{"compound": "Tl2ZnCl4", "space_group": "P21/m", "method": "r2SCAN+rVV10 shifted to the HSE06 gap", "refractive index at 589 nm for light polarized along b": 1.98, "refractive index at 589 nm for light polarized almost perpendicular to the bc plane": 2.01, "RI at 589 nm (6° from the c axis)": 2.05}